First-principles data

YMn2O4 (space group C2/c, no. 15), (001)-plane biaxial strain: +2%; PW91 (remark: not the ground state); largest atomic spin magnetic moment: 4.579 Bohr magnetons